Compound, Symmetry, Method, Remark, Result
TiSnPtS6, P3m1, LDA, doubtful: the gap is so narrow that the bands may be inverted, mh* (harmonic average over directions) 1.481 mₑ
IrNaS2, P63/mmc, PBEsol, -, mh* (harmonic average over directions) 1.033 mₑ; Voigt–Reuss–Hill shear modulus 26.09 GPa; isotropic Young's modulus in the Voigt–Reuss–Hill (VRH) scheme 70.29 GPa; elastic stiffness coefficient c11 174.1 GPa; elastic stiffness coefficient c12 65.90 GPa
Ge2BiInTe5, Cm, vdW-DF2, -, mh* (harmonic average over directions) 0.312 mₑ
Au5AgFr2S4, P-1, PBEsol, -, mh* (harmonic average over directions) 0.434 mₑ; Voigt–Reuss–Hill shear modulus 5.72 GPa; isotropic Young's modulus in the Voigt–Reuss–Hill (VRH) scheme 14.70 GPa; highest zone-center phonon frequency of the computed cell 346.9 cm-1; Poisson's ratio (Hill) 0.286; longitudinal wave velocity of the polycrystalline aggregate 1.563 km s⁻¹
Na3K3Sb2AsH3, R3, LDA, -, mh* (harmonic average over directions) 0.707 mₑ
InLu7O12, Pm, r2SCAN+rVV10, doubtful, mh* (harmonic average over directions) 2.200 mₑ
CsTlZrF6, P312, PBEsol, doubtful, mh* (harmonic average over directions) 5.749 mₑ
ordered In0.5Ga1.5STe2, P1, r2SCAN, -, "mh* (harmonic average over directions) 0.465 mₑ; highest zone-center phonon frequency of the computed cell 372.9 cm-1; energy of mixing ΔE_mix (reference states: Ga2STe2 and In2STe2, both in space group Cc) 3.565 meV/atom"
Li2NaSbBr6, R-3, PBEsol+D3(BJ), -, mh* (harmonic average over directions) 1.761 mₑ
Tl2BaS4, Cccm, r2SCAN, -, mh* (harmonic average over directions) 0.766 mₑ
In2Ba3As3P, C2, r2SCAN+D4, -, "mh* (harmonic average over directions) 0.358 mₑ; energy of mixing ΔE_mix (reference states: Ba3In2P4 and Ba3In2As4, both in space group C2/c) -6.854 meV/atom"
PbIn2CaI5Br, P1, HSE06, -, "mh* (harmonic average over directions) 3.065 mₑ; Voigt–Reuss–Hill shear modulus 4.93 GPa; isotropic Young's modulus in the Voigt–Reuss–Hill (VRH) scheme 13.32 GPa; highest zone-center phonon frequency of the computed cell 166.1 cm-1; energy of mixing ΔE_mix (reference states: CaIn2PbBr6 and CaIn2PbI6, both in space group R3) 2.387 meV/atom; Poisson's ratio (Hill) 0.351"
MoSeTe, Pm, LAK, -, mh* (harmonic average over directions) 1.204 mₑ
Zn2PbSeTe2, Cm, PBEsol, -, mh* (harmonic average over directions) 0.364 mₑ
VMgAgSO3, P1, PBEsol, doubtful, mh* (harmonic average over directions) 1.934 mₑ
ordered KCuSe0.5S0.5, C2/m, PBEsol, -, "mh* (harmonic average over directions) 0.170 mₑ; Voigt–Reuss–Hill shear modulus 26.80 GPa; isotropic Young's modulus in the Voigt–Reuss–Hill (VRH) scheme 66.73 GPa; highest zone-center phonon frequency of the computed cell 305.2 cm-1; energy of mixing ΔE_mix (reference states: KCuSe and KCuS, both in space group P63/mmc) 2.172 meV/atom; Poisson's ratio (Hill) 0.245"
MgZnHgCl6, Cm, rVV10, doubtful, mh* (harmonic average over directions) 1.139 mₑ
CaSb2SnO6, R3, r2SCAN, doubtful, mh* (harmonic average over directions) 2.242 mₑ; Voigt–Reuss–Hill shear modulus 27.97 GPa; isotropic Young's modulus in the Voigt–Reuss–Hill (VRH) scheme 73.78 GPa; elastic stiffness coefficient c11 141.1 GPa; elastic stiffness coefficient c12 76.24 GPa
ordered Cs0.5Rb0.5HTe, Pm, EV93, -, mh* (harmonic average over directions) 0.949 mₑ
KNaTl2Cl4, P2/m, mBEEF, -, mh* (harmonic average over directions) 1.227 mₑ
ordered Ga2Se2.5S0.5, Cm, r2SCAN+D3(BJ), doubtful, mh* (harmonic average over directions) 0.717 mₑ
AuK3Rb2O2Te, Pmm2, SCAN+rVV10, doubtful, mh* (harmonic average over directions) 2.038 mₑ
FrMnCl3, P63/mmc, r2SCAN, not the ground state; doubtful, mh* (harmonic average over directions) 1.953 mₑ
BeCsBr2Cl, Cmc21, MS2, doubtful, mh* (harmonic average over directions) 1.889 mₑ
PbPdTi, F-43m, PBEsol, -, mh* (harmonic average over directions) 0.857 mₑ; Voigt–Reuss–Hill shear modulus 41.49 GPa; isotropic Young's modulus in the Voigt–Reuss–Hill (VRH) scheme 111.7 GPa; elastic stiffness coefficient c11 165.6 GPa; elastic stiffness coefficient c12 98.69 GPa
Sr2Pb4Te5S, C2/m, r2SCAN+rVV10, -, mh* (harmonic average over directions) 0.220 mₑ
WZnRa2O6, Fm-3m, PBEsol, -, mh* (harmonic average over directions) 0.947 mₑ; Voigt–Reuss–Hill shear modulus 51.14 GPa; isotropic Young's modulus in the Voigt–Reuss–Hill (VRH) scheme 136.3 GPa; elastic stiffness coefficient c11 167.2 GPa; elastic stiffness coefficient c12 119.7 GPa
IrNaRbCsCl6, F-43m, LDA, -, mh* (harmonic average over directions) 2.394 mₑ
ordered CsK0.5Rb0.5Se0.75S0.25, Fmm2, r2SCAN, doubtful, mh* (harmonic average over directions) 2.354 mₑ
FeInCaF6, P312, r2SCAN, -, mh* (harmonic average over directions) 1.551 mₑ; Voigt–Reuss–Hill shear modulus 8.90 GPa; isotropic Young's modulus in the Voigt–Reuss–Hill (VRH) scheme 24.30 GPa; elastic stiffness coefficient c11 66.10 GPa; elastic stiffness coefficient c12 48.72 GPa; elastic stiffness coefficient c13 20.55 GPa
SnHf3Zn4O12, P-1, PBEsol, doubtful, mh* (harmonic average over directions) 0.978 mₑ
Ba2SeH2, P-3m1, WC, -, mh* (harmonic average over directions) 0.644 mₑ